At the WC level, a 2D sheet of niobium ditelluride (lattice parameters set to VTe2 values) shows a work function of 4.59 eV. At the PBEsol+SOC level, a 2D sheet of TiSnS3Se (remark: doubtful) shows a work function of 5.87 eV. According to PBE, a 2D sheet of SnTeSe (lattice parameters set to WTeSe values) (remark: doubtful) has a work function of 4.40 eV. At the r2SCAN level, a 2D sheet of MoReSe4 shows a work function of 4.44 eV. At the PBE+SOC level, a sheet of TaMoTe4 shows a work function of 4.87 eV. According to r2SCAN, a 2D sheet of SnV2S6 has a work function of 6.21 eV. According to PBE, a sheet of TaIrTe4 has a work function of 4.39 eV. At the HSE03 level, a 2D sheet of Sn2Pt2S4Te3Se (remark: doubtful: the step to a band edge, which was taken from another method's bands, may not hold here) shows a work function of 4.92 eV.